diamond cubic elemental silicon [Fd3̄m], interstitial Sc (Scᵢ), net spin 2 μB at charge +1 and 3 μB at charge 0 by DD-r2SCAN (remark: the spin is unsure) → transition level above valence band (+1/0) 0.87 eV, transition level below conduction band (+1/0) 0.28 eV [experiment: Si (Fd-3m): defect level below the conduction band = 0.21 eV (for Sc, donor, interstitial, DLTS)]
monoclinic hafnium dioxide, Li replacing Hf (Li_{Hf}) by HSE06 (remark: the host's gap may be too narrow) → transition level above valence band (-1/-3) 1.67 eV, transition level below conduction band (-1/-3) 4.02 eV
ordered Hf₀.₅Zr₀.₅O₂ [P1̄], C replacing Zr (C_{Zr}), an ordered alloy by HSE06 (remark: a charge may not be stable; the host's gap may be too narrow) → transition level above valence band (0/-1) 4.69 eV, transition level below conduction band (0/-1) 0.76 eV, transition level above valence band (-1/-2) 4.70 eV, transition level below conduction band (-1/-2) 0.75 eV
4H-carborundum, In replacing Si (In_{Si}), in its lowest form at each charge by HSE06 (remark: not checked against measurements) → transition level above valence band (0/-1) 0.48 eV, pressure coefficient of the transition level's height above the valence band (0/-1) 2 meV/GPa, pressure coefficient of the transition level's depth below the conduction band (0/-1) 0 meV/GPa
α-aluminium oxide, Rh replacing Al (Rh_{Al}) by HSE06 (remark: less sure for a partly filled d or f shell; the host's gap may be too narrow) → transition level above valence band (+1/0) 1.59 eV, transition level below conduction band (+1/0) 6.52 eV, transition level above valence band (0/-1) 5.34 eV, transition level below conduction band (0/-1) 2.77 eV, transition level above valence band (-1/-2) 6.15 eV, transition level below conduction band (-1/-2) 1.96 eV
low quartz (silicon dioxide), Re replacing Si (Re_{Si}), net spin 1 μB at charge +2 and 2 μB at charge +1 by r²SCAN (remark: this method missed its lab check) → transition level above valence band (+2/+1) 0.93 eV, transition level below conduction band (+2/+1) 5.68 eV
AlSb [F-43m], interstitial Ru by HSE06 (remark: a lower state may be missing; spin-orbit coupling matters here, and is left out; less sure for a partly filled d or f shell; this method missed its lab check) → transition level above valence band (+1/0) 0.25 eV, transition level below conduction band (+1/0) 1.50 eV
zircon (ZrSiO₄), P replacing Zr (P_{Zr}) by G₀W₀@r2SCAN + r2SCAN relaxation energies (remark: the host's gap may be too narrow; not converged with the cell's size; not checked against measurements) → transition level above valence band (+1/-1) 2.93 eV
indium gallium zinc oxide (InGaZnO₄) [P2/m], Au replacing Ga (Au_{Ga}), with its cations ordered, net spin 1 μB at charge +1 and 0 μB at charge 0 by HISS (remark: this method missed its lab check) → transition level above valence band (+1/0) 1.09 eV, transition level below conduction band (+1/0) 2.95 eV
wurtzite aluminium nitride [P6₃mc], O-O pair (O_{N}–O_{N}), in its lowest form at each charge by HSE06 (remark: not checked against measurements) → transition level above valence band (0/-2) 5.45 eV, pressure coefficient of the transition level's height above the valence band (0/-2) 16 meV/GPa, pressure coefficient of the transition level's depth below the conduction band (0/-2) 28 meV/GPa
corundum-type gallia, Ag replacing Ga (Ag_{Ga}) by DD-RSH-CAM (remark: less sure for a partly filled d or f shell; the host's gap may be too wide) → transition level above valence band (+2/+1) 1.41 eV, transition level below conduction band (+2/+1) 4.50 eV, transition level above valence band (+1/0) 1.66 eV, transition level below conduction band (+1/0) 4.24 eV, transition level above valence band (0/-1) 3.04 eV, transition level below conduction band (0/-1) 2.86 eV
disilicon dinitride oxide (Si₂ON₂) [Cmc2₁], Ge replacing Si (Ge_{Si}) by DD-RSH-CAM (remark: the host's gap may be too wide) → transition level above valence band (0/-2) 6.57 eV, transition level below conduction band (0/-2) 1.54 eV
rhombohedral YOF [R-3m], N on F's site by DD-RSH-CAM (remark: the host's gap may be too wide) → transition level above valence band (-1/-2) 4.59 eV, transition level below conduction band (-1/-2) 3.93 eV
atomic chlorine adsorbed on a freestanding buckled honeycomb monolayer of antimony by dielectric-dependent range-separated hybrid r2SCAN (remark: such values missed their lab check) → transition level above valence band (+1/0) 0.66 eV, transition level below conduction band (+1/0) 1.87 eV, transition level relative to the vacuum level (+1/0) -4.97 eV, transition level above valence band (0/-1) 1.12 eV, transition level below conduction band (0/-1) 1.40 eV, transition level relative to the vacuum level (0/-1) -4.50 eV
ordered Ge₀.₂₅Si₀.₇₅ [P4̄m2], vanadium replacing Ge, an ordered alloy by HSE06 (remark: less sure for a partly filled d or f shell; this method missed its lab check) → transition level above valence band (0/-1) 0.10 eV, transition level below conduction band (0/-1) 0.83 eV
lead zirconate titanate 50/50 (Pb₂ZrTiO₆) [R3m], interstitial W (Wᵢ) by r2SCAN with HSE06 band edges (remark: a lower state may be missing; spin-orbit coupling matters here, and is left out; less sure for a partly filled d or f shell; an unsure finite-size correction; the host's gap is unsure) → transition level above valence band (+6/+4) 2.17 eV, transition level below conduction band (+6/+4) 1.71 eV
adatom of H on free-standing monolayer WSe2 (2H) under 2% biaxial tension by r2SCAN+rVV10 (remark: the same atoms are lower as another defect; such values missed their lab check) → transition level above valence band (+1/0) 0.84 eV, transition level below conduction band (+1/0) 0.62 eV, transition level relative to the vacuum level (+1/0) -4.60 eV, transition level above valence band (0/-1) 1.57 eV, transition level below conduction band (0/-1) -0.11 eV, transition level relative to the vacuum level (0/-1) -3.87 eV
CO on S's site in free-standing monolayer 2H-MoS2 by HSE06 (remark: such values missed their lab check) → transition level above valence band (+1/0) -0.03 eV, transition level below conduction band (+1/0) 2.25 eV, transition level relative to the vacuum level (+1/0) -6.40 eV, transition level above valence band (0/-1) 1.43 eV, transition level below conduction band (0/-1) 0.79 eV, transition level relative to the vacuum level (0/-1) -4.95 eV
rhombohedral antimony tritelluride [R3̄m], Sn replacing Te (Sn_{Te}), on the 6c site with 3 Sb neighbours at a mean 3.00 Å by r2SCAN+rVV10 with HSE06 band edges + a hydrogenic model with r2SCAN's band mass (remark: an unsure finite-size correction; a lower state may be missing; spin-orbit coupling matters here, and is left out; this method missed its lab check) → transition level above valence band (0/-1) 0.00 eV, transition level below conduction band (0/-1) 0.43 eV, transition level above valence band (-1/-2) 0.00 eV, transition level below conduction band (-1/-2) 0.43 eV
anosovite-type tritantalum pentanitride, interstitial Zn (Znᵢ) by HSE06 + a hydrogenic model with r2SCAN's band mass (remark: a lower state may be missing; this method missed its lab check) → transition level above valence band (+2/+1) 2.26 eV, transition level below conduction band (+2/+1) 0.01 eV, transition level above valence band (+1/0) 2.27 eV, transition level below conduction band (+1/0) 0.00 eV
trigonal tellurium, C on a lattice site (C_{Te}) by DD-RSH-CAM (remark: an unsure finite-size correction; a charge may not be stable; spin-orbit coupling matters here, and is left out; this method missed its lab check) → transition level above valence band (0/-1) 0.11 eV, transition level below conduction band (0/-1) 0.33 eV, transition level above valence band (-1/-2) 0.23 eV, transition level below conduction band (-1/-2) 0.21 eV
germanium-I, P on a lattice site (P_{Ge}) by HSE06 + a hydrogenic model with r2SCAN's band mass (remark: an unsure finite-size correction; spin-orbit coupling matters here, and is left out; too shallow, from the light mass at Γ; not converged with the cell's size; this method missed its lab check) → transition level above valence band (+1/0) 0.76 eV, transition level below conduction band (+1/0) 0.00 eV [experiment: Ge (Fd-3m): defect level below the conduction band = 12 meV, or 0.012 eV (for P, donor ground state)]
baddeleyite (zirconium oxide), interstitial Mo (Moᵢ) by r2SCAN with HSE06 band edges (remark: a lower state may be missing; less sure for a partly filled d or f shell; an unsure finite-size correction; the host's gap may be too narrow) → transition level above valence band (+6/+5) 0.72 eV, transition level below conduction band (+6/+5) 4.49 eV, transition level above valence band (+5/+4) 1.65 eV, transition level below conduction band (+5/+4) 3.56 eV, transition level above valence band (+4/+3) 2.01 eV, transition level below conduction band (+4/+3) 3.19 eV
sellaite (magnesium difluoride), Y replacing Mg (Y_{Mg}) by DD-RSH-CAM (remark: a lower state may be missing; the host's gap may be too wide; this method missed its lab check) → transition level above valence band (+1/0) 12.15 eV, transition level below conduction band (+1/0) 2.06 eV, transition level above valence band (0/-1) 13.31 eV, transition level below conduction band (0/-1) 0.89 eV